Calculations on cubic Laves phase TaBe2 (r2SCAN structure) with LAK + Boltzmann transport with a constant mean free path (remark: the same calculation in r2SCAN missed its lab check; the mean Hall coefficient's sign depends on the scattering that is assumed) yield an ordinary weak-field Hall coefficient at 295 K (negative if electron-like) of -0.326 ×10⁻¹⁰ m³/C.
With r2SCAN with HSE06 band edges, we obtain for N in an interstitial position in zinc-blende GaP (in the growth that favours it most, with chemical potentials relative to the elements of -1.03 eV for N) (remark: a lower state may be missing; not checked against measurements) a formation energy with Fermi level at valence band top (charge +1) of 3.20 eV, a formation energy with Fermi level at valence band top (charge 0) of 3.52 eV, a formation energy with Fermi level at valence band top (charge -1) of 4.93 eV and a formation energy with Fermi level in mid gap of 3.52 eV.
Calculations on MoO2Cl2 adsorbed on a full inhibitor layer of butyltrihydroxysilane (bound by Si(nBu)(OH)3 + OH* → SiC4H11O3* + H2O; 3.6 per nm²), less one molecule per cell, on amorphous Al2O3 with 7.2 OH per nm² (1.11 nm² cell) with optB88-vdW//r2SCAN+rVV10 (remark: not checked against measurements; one patch of a glass that a learned potential made; the reference layer relaxed to a lower form; the slab has a lower form) yield a molecular adsorption energy (negative if bound) of -1.08 eV.
With a mean-field microkinetic model on r2SCAN+rVV10//rev-vdW-DF2 (worse than guessing on published processes), we obtain for thermal ALD of NiSi on Ni/Si-terminated NiSi(111) from NiCl2, then SiH2I2 (doses: 10 Pa for 2 s then 100 Pa for 10 s, with 5 s purges) (remark: this model missed its lab check; growth from the precursor alone may be false; some by-products' volatility is assumed; no growth of NiSi, with solid NiCl2 favoured; that may be false, as this functional puts deposition too far uphill) a net Ni growth per cycle (100 °C) of 0.00 atoms/nm² and a net Si growth per cycle (100 °C) of 0.00 atoms/nm².
Calculations on the reaction OH(surface) + 1/2 F2(g) → F(surface) + 1/2 O2(g) + 1/2 H2(g) on hydroxylated anatase TiO2(001) with a terminal OH coverage of 4.7 per nm², in which 3.1 OH per nm² have been replaced by F (1.28 nm² cell) with HSE06//r2SCAN+rVV10 (remark: not checked against measurements; a rebuilt layer, which a real surface needn't reach) yield a mean reaction energy (from zero up to this coverage) of -0.71 eV.
With r2SCAN with half a core hole, we obtain for an O atom (neighbours Ga at 1.90 Å (which has 4 O), Zn at 1.94 Å (4 O), Zn at 1.98 Å (3 O), Zn at 2.05 Å (3 O); 3.17 Å from the defect) at an O vacancy (charge 0; the missing O was bonded to 4 Zn; nearest metals Zn at 1.5 Å, Zn at 1.8 Å, Zn at 1.9 Å, Zn at 3.2 Å and Zn at 3.3 Å) in amorphous oxide with a metal composition of In:Ga:Zn = 1:1:4 (remark: such values missed their lab check; a learned potential made the glass) a shift of the onset of the O K-edge absorption (relative to the same atom without the defect) of -0.42 eV and a shift of the centroid of the O K-edge absorption (relative to the same atom without the defect) of -0.10 eV.
Calculations on a substitutional fluorine impurity (F_O) in amorphous In-Ga-Zn-O of composition In:Ga:Zn = 4:2:3 (at an O site originally bonded to Ga at 1.82 Å, Zn at 1.97 Å, Zn at 2.02 Å, In at 2.26 Å) with DD-PBE0 (remark: a learned potential made the glass; not checked against measurements; one site in one model) yield a reaction energy of filling the O vacancy (negative if favourable) (from ½F2, charge 0 when empty and +1 when filled, Fermi level at the conduction band minimum) of -4.16 eV and a reaction energy of filling the O vacancy (negative if favourable) (from ½F2, charge +2 when empty and +1 when filled, Fermi level at the conduction band minimum) of -4.40 eV.
Calculations on the gas-phase reaction Mg(nPr)2 → MgH(nPr) + propene with r2SCAN-D4//PBE0-D3(BJ) (remark: not checked against measurements) yield a reaction enthalpy at 298 K of 91.1 kJ/mol.
With r2SCAN ΔSCF on r2SCAN+rVV10 geometries, we obtain for an O atom (bonded to C and Si; one of 3 alike) of gaseous trimethoxy(propyl)silane (Si(nPr)(OMe)3) (isolated molecule) a core-level O 1s binding energy (from the vacuum level, calibrated to one measured line) of 537.77 eV, a core-level O 1s binding-energy shift (relative to O bonded to 2 H in gaseous H2O) of -2.13 eV, an initial-state part of the O 1s shift (relative to O bonded to 2 H in gaseous H2O) of -0.41 eV and a final-state (screening) part of the O 1s shift (relative to O bonded to 2 H in gaseous H2O) of -1.72 eV.
With transition-state theory on r2SCAN+rVV10, we obtain for the reaction [C5H7O2]* + Ru(C6H6)(chd) → [C5H7O2]Ru(C6H6)* + chd (Ru(C6H6)(chd) = (benzene)(1,3-cyclohexadiene)ruthenium) at a full inhibitor layer of acetylacetone (enol) (bound by Hacac → C5H7O2* + ½ H2; 3.4 per nm²), less one molecule per cell, on clean TiN(100) surface (1.78 nm² cell, gas at 10 Pa) (remark: not checked against measurements; a higher saddle may lie on the way; from a constrained structure, not a true saddle; its electronic state is in doubt; with estimated vibrations) a log10 of the prefactor of the reaction from the adsorbed state in s⁻¹ (250 °C) of 13.0 and a log10 of the rate constant of the reaction from the adsorbed state in s⁻¹ (250 °C) of -16.6.
Calculations on one impact of a neutral 6.8 eV Xe atom on adsorbate-free Pt(111) (incident at 30° from the normal, on a line that passes 0.97 Å from Pt at the top and 1.60 Å from Pt at the top, slab at 0 K) with r2SCAN molecular dynamics (remark: one trajectory, not a mean) yield a greatest depth of the Xe (below the host's highest atom, negative above it) of -1.89 Å, a closest approach of the projectile to any Pt atom of 2.09 Å and a greatest recoil energy of any of the slab's Pt atoms of 2.62 eV.
Calculations on Zr on Sc's site in cubic Sc2O3 (space group Ia-3) (in its lowest form at each charge) with hybrid DFT (HSE06) (remark: not checked against measurements) yield a lowest principal value of the elastic dipole (positive if it expands the crystal) (charge -1, Fermi level at the valence band top) of 4.7 eV, a middle principal value of the elastic dipole (positive if it expands the crystal) (charge -1, Fermi level at the valence band top) of 7.4 eV and a highest principal value of the elastic dipole (positive if it expands the crystal) (charge -1, Fermi level at the valence band top) of 9.4 eV.